ordered NbWS2.5Te0.5Se (space group Pm, no. 6) was studied in PET-OMat-S (machine-learned potential) (remark: doubtful: it includes the strain energy of another functional's geometry), where its ΔE_mix vs. Pm Nb2W2S5Se3 and Pm Nb2W2S5Te3 equals 0.468 meV atom⁻¹.